Simulation summary

Crystal; Space group; Functional; Result
CeCoSi₃; I4mm; DFT (PBEsol); bulk modulus K 135 GPa
NaPF₆ (1 1 0); Fm3̄m; r2SCAN+rVV10; surface energy per unit area 0.28 J/m2